First-principles data

silver bismuth telluride (P6$_{3}$mc, #186) / r2SCAN+rVV10 / magnetic moment per atom: 0.00 Bohr magnetons per atom
Rb$_{3}$V$_{2}$Br$_{7}$ (Cmmm, #65) / r2SCAN+U / magnetic moment per atom: 0.00 Bohr magnetons per atom
CaNiSn (P4/nmm, #129) / DFT (r2SCAN) / magnetic moment per atom: 0.00 Bohr magnetons per atom
Hf$_{2}$NiPt (P2$_{1}$/m, #11) / DFT (r2SCAN) / magnetic moment per atom: 0.00 Bohr magnetons per atom